DFT results

Within r2SCAN+U, ordered AmZr0.5Ti0.5O3 in I4/m, no. 87 is found to have a theoretical band gap with spin-orbit coupling of 0.00 eV.
Within r²SCAN, Ce2PdPtP2 in P-6m2, no. 187 is found to have a theoretical band gap with spin-orbit coupling of 0.00 eV.
ordered LaIn0.125Al0.875O3 in Pm-3m, no. 221 was studied in HSE, where its theoretical band gap with spin-orbit coupling equals 4.69 eV.
ordered Sn0.25Ge0.75Te in Pmmm, no. 47 was studied in HSE, where its theoretical band gap with spin-orbit coupling equals 0.00 eV.
Within r²SCAN, Ba2IrCu in Amm2, no. 38 is found to have a theoretical band gap with spin-orbit coupling of 0.00 eV.
B1 HoSb was studied in r2SCAN+rVV10 (remark: 4f levels left out), where its theoretical band gap with spin-orbit coupling equals 0.00 eV.
NiPd3Sb2 in Cmc2_1, no. 36 was studied in r²SCAN, where its theoretical band gap with spin-orbit coupling equals 0.00 eV.
AgSnTe3 in C2/m was studied in HSE, where its theoretical band gap with spin-orbit coupling equals 0.00 eV.
Within r²SCAN, ZrTa2Si in Cmcm, no. 63 is found to have a theoretical band gap with spin-orbit coupling of 0.00 eV.
Y2Zr24O51 in Pmm2, no. 25 was studied in HSE, where its theoretical band gap with spin-orbit coupling equals 3.96 eV.
Within r²SCAN, AgAu6Zn4 in I-42m is found to have a theoretical band gap with spin-orbit coupling of 0.00 eV.
Within r2SCAN+rVV10, Sn6PoSe5 in C2/m is found to have a theoretical band gap with spin-orbit coupling of 0.11 eV.
Within r²SCAN, Ba4Ir3Ag in Pm, no. 6 is found to have a theoretical band gap with spin-orbit coupling of 0.00 eV.
Ti4AuAsN2 in P-6m2, no. 187 was studied in r²SCAN, where its theoretical band gap with spin-orbit coupling equals 0.00 eV.
Within r²SCAN, Mg3VAu12 in P4/mmm, no. 123 is found to have a theoretical band gap with spin-orbit coupling of 0.00 eV.
Within r²SCAN, Sc2PtAuGe2 in P3m1, no. 156 is found to have a theoretical band gap with spin-orbit coupling of 0.00 eV.
La5BiSb4 in R-3m was studied in HSE, where its theoretical band gap with spin-orbit coupling equals 0.00 eV.
Within r²SCAN, YPt2Cu3 in Imm2, no. 44 is found to have a theoretical band gap with spin-orbit coupling of 0.00 eV.
CaW2Al4 in I4/mmm, no. 139 was studied in r²SCAN, where its theoretical band gap with spin-orbit coupling equals 0.00 eV.
Within r²SCAN, Ti12ZnSn3 in Pmmm, no. 47 is found to have a theoretical band gap with spin-orbit coupling of 0.00 eV.
K3TmOs2O9 in P-3m1, no. 164 was studied in r²SCAN (remark: 4f levels left out), where its theoretical band gap with spin-orbit coupling equals 0.00 eV.
Within r²SCAN, Mg2In8Sn in C2/m, no. 12 is found to have a theoretical band gap with spin-orbit coupling of 0.00 eV.
Within r²SCAN, Hf2NiIr3Si4 in P-4m2 is found to have a theoretical band gap with spin-orbit coupling of 0.00 eV.
Within r²SCAN, Pd2Au2Zn3 in C2/m, no. 12 is found to have a theoretical band gap with spin-orbit coupling of 0.00 eV.